Calculated properties

rock salt AlN with Si on 12.5% of the cation sites and compensating vacancies on 4.17% of the cation sites, stress-free, one quasi-random Al40Si6N48 cell
functional: HSE06 on r2SCAN+rVV10 geometries
remark: the same calculation in r2SCAN+rVV10 missed its lab check
energy relative to the wurtzite phase: 308.3 meV per formula unit

indium-doped zinc blende Al0.75Sc0.25N, 4.17 at.% on the cation sublattice, stress-free, one quasi-random Al34Sc12In2N48 cell
functional: r2SCAN+rVV10
remark: not checked against measurements
energy relative to the wurtzite phase: 97.4 meV per formula unit

Mg-Zr co-doped h-BN-like GaN (16.7% Mg, 16.7% Zr of cation sites), constrained to be planar, stress-free, one quasi-random Ga32Mg8Zr8N48 cell
functional: DFT-LDA
remark: not checked against measurements
energy relative to the wurtzite phase: 214.9 meV per formula unit

Zn-Zr co-doped h-BN-like GaN (25% Zn, 25% Zr of cation sites), constrained to be planar, stress-free, one quasi-random Ga24Zn12Zr12N48 cell
functional: DFT-LDA
remark: not checked against measurements
energy relative to the wurtzite phase: 180.7 meV per formula unit

AlN, layered hexagonal, buckling suppressed by constraint, B dopant on 6.25% of cation sites, stress-free, one quasi-random Al45B3N48 cell
functional: r2SCAN+rVV10
remark: not checked against measurements
energy relative to the wurtzite phase: 264.8 meV per formula unit

halite-type GaN with dysprosium replacing 8.33% of the host cations, stress-free, one quasi-random Ga44Dy4N48 cell
functional: DFT (PBEsol)
remark: the same calculation in r2SCAN+rVV10 missed its lab check
energy relative to the wurtzite phase: 717.4 meV per formula unit

zinc blende Al0.75Sc0.25N with Ca on 2.08% of the cation sites and Hf on 2.08% of the cation sites, stress-free, one quasi-random Al34Sc12HfCaN48 cell
functional: r2SCAN meta-GGA
remark: not checked against measurements
energy relative to the wurtzite phase: 114.7 meV per formula unit

indium-doped zinc blende Al0.67Sc0.33N, 8.33 at.% on the cation sublattice, stress-free, one quasi-random Al28Sc16In4N48 cell
functional: DFT (PBEsol)
remark: not checked against measurements
energy relative to the wurtzite phase: 88.6 meV per formula unit

(Zn, O)-codoped GaN in the layered hexagonal structure (buckling fixed at zero, 8.33% cation and 8.33% anion substitution, respectively), stress-free, one quasi-random Ga44Zn4N44O4 cell
functional: DFT-LDA
remark: not checked against measurements
energy relative to the wurtzite phase: 439.1 meV per formula unit

cubic (zinc blende) Al0.67Sc0.33N with 4.17% cation substitution by Be and 4.17% anion substitution by O, stress-free, one quasi-random Al30Sc16Be2N46O2 cell
functional: DFT-LDA
remark: not checked against measurements
energy relative to the wurtzite phase: 106.1 meV per formula unit

boron-doped zinc blende Al0.67Sc0.33N, 12.5 at.% on the cation sublattice, stress-free, one quasi-random Al26Sc16B6N48 cell
functional: r2SCAN meta-GGA
remark: not checked against measurements
energy relative to the wurtzite phase: 148.0 meV per formula unit

indium-doped zinc blende AlN, 25 at.% on the cation sublattice, stress-free, one quasi-random Al36In12N48 cell
functional: HSE06 on r2SCAN+rVV10 geometries
remark: not checked against measurements
energy relative to the wurtzite phase: -13.8 meV per formula unit

layered hexagonal (held flat) AlN with Li on 4.17% of the cation sites and Ti on 8.33% of the cation sites, stress-free, one quasi-random Al42Ti4Li2N48 cell
functional: HSE06 on r2SCAN+rVV10 geometries
remark: not checked against measurements
energy relative to the wurtzite phase: 137.5 meV per formula unit

AlN, layered hexagonal, buckling suppressed by constraint, Er dopant on 8.33% of cation sites, stress-free, one quasi-random Al44Er4N48 cell
functional: HSE06 on r2SCAN+rVV10 geometries
remark: not checked against measurements
energy relative to the wurtzite phase: 212.0 meV per formula unit

zinc blende Al0.75Sc0.25N with Be on 6.25% of the cation sites and compensating vacancies on 2.08% of the N sites, stress-free, one quasi-random Al33Sc12Be3N47 cell
functional: HSE06 on r2SCAN+rVV10 geometries
remark: not checked against measurements
energy relative to the wurtzite phase: 102.9 meV per formula unit

halite-type ZnO with magnesium replacing 25% of the host cations, stress-free, one quasi-random Zn36Mg12O48 cell
functional: HSE06 on r2SCAN+rVV10 geometries
remark: the same calculation in r2SCAN+rVV10 missed its lab check
energy relative to the wurtzite phase: 153.6 meV per formula unit

yttrium-doped zinc blende Al0.67Sc0.33N, 12.5 at.% on the cation sublattice, stress-free, one quasi-random Al26Sc16Y6N48 cell
functional: r2SCAN meta-GGA
remark: not checked against measurements
energy relative to the wurtzite phase: 146.6 meV per formula unit

layered hexagonal (held flat) GaN with compensating vacancies on 2.08% of the cation sites and compensating vacancies on 2.08% of the N sites, stress-free, Ga47N47 cell
functional: DFT-LDA
remark: not checked against measurements
energy relative to the wurtzite phase: 414.0 meV per formula unit

halite-type AlN with ytterbium replacing 25% of the host cations, stress-free, one quasi-random Al36Yb12N48 cell
functional: DFT (PBEsol)
remark: the same calculation in r2SCAN+rVV10 missed its lab check
energy relative to the wurtzite phase: 221.8 meV per formula unit

AlN, layered hexagonal, buckling suppressed by constraint, Yb dopant on 4.17% of cation sites, stress-free, one quasi-random Al46Yb2N48 cell
functional: DFT (PBEsol)
remark: not checked against measurements
energy relative to the wurtzite phase: 179.3 meV per formula unit

GaN, layered hexagonal, buckling suppressed by constraint, Y dopant on 25% of cation sites, stress-free, one quasi-random Ga36Y12N48 cell
functional: HSE06 on r2SCAN+rVV10 geometries
remark: not checked against measurements
energy relative to the wurtzite phase: 313.3 meV per formula unit

rock salt GaN with In on 16.7% of the cation sites, stress-free, one quasi-random Ga40In8N48 cell
functional: r2SCAN meta-GGA
remark: the same calculation in r2SCAN+rVV10 missed its lab check
energy relative to the wurtzite phase: 876.7 meV per formula unit

dysprosium-doped zinc blende AlN, 16.7 at.% on the cation sublattice, stress-free, one quasi-random Al40Dy8N48 cell
functional: DFT-LDA
remark: not checked against measurements
energy relative to the wurtzite phase: 73.1 meV per formula unit

lanthanum-doped zinc blende Al0.75Sc0.25N, 8.33 at.% on the cation sublattice, stress-free, one quasi-random Al32Sc12La4N48 cell
functional: HSE06 on r2SCAN+rVV10 geometries
remark: not checked against measurements
energy relative to the wurtzite phase: 107.4 meV per formula unit

B3-type GaN:Ge with cation-site occupancies of 6.25% Ge and 2.08% compensating vacancies, stress-free, one quasi-random Ga44Ge3N48 cell
functional: r2SCAN meta-GGA
remark: not checked against measurements
energy relative to the wurtzite phase: 18.2 meV per formula unit

Mg-V co-doped h-BN-like AlN (16.7% Mg, 8.33% V of cation sites), constrained to be planar, stress-free, one quasi-random Al36Mg8V4N48 cell
functional: DFT (PBEsol)
remark: not checked against measurements
energy relative to the wurtzite phase: 107.3 meV per formula unit

layered hexagonal AlN (layers constrained to be planar) with 16.7% of all cations replaced by Sc, exclusively in alternate basal planes, stress-free, Al40Sc8N48 cell
functional: DFT-LDA
remark: not checked against measurements
energy relative to the wurtzite phase: 107.4 meV per formula unit

scandium-doped zinc blende GaN, 45.8 at.% on the cation sublattice, stress-free, one quasi-random Ga26Sc22N48 cell
functional: r2SCAN meta-GGA
remark: not checked against measurements
energy relative to the wurtzite phase: 80.5 meV per formula unit

zinc blende Al0.75Sc0.25N with Ca on 2.08% of the cation sites and Zr on 2.08% of the cation sites, stress-free, one quasi-random Al34Sc12ZrCaN48 cell
functional: HSE06 on r2SCAN+rVV10 geometries
remark: not checked against measurements
energy relative to the wurtzite phase: 120.0 meV per formula unit

cubic rocksalt (B1) AlN with magnesium and tantalum substituting 4.17% and 2.08% of the cations, respectively, stress-free, one quasi-random Al45Mg2TaN48 cell
functional: r2SCAN meta-GGA
remark: the same calculation in r2SCAN+rVV10 missed its lab check
energy relative to the wurtzite phase: 307.6 meV per formula unit

rock salt ZnO with Cd on 50% of the cation sites, stress-free, one quasi-random Zn24Cd24O48 cell
functional: DFT-LDA
remark: the same calculation in r2SCAN+rVV10 missed its lab check; an electronic state is unsure
energy relative to the wurtzite phase: 91.4 meV per formula unit

halite-type AlN with chromium replacing 8.33% of the host cations, stress-free, one quasi-random Al44Cr4N48 cell
functional: HSE06 on r2SCAN+rVV10 geometries
remark: the same calculation in r2SCAN+rVV10 missed its lab check; an electronic state is unsure
energy relative to the wurtzite phase: 136.4 meV per formula unit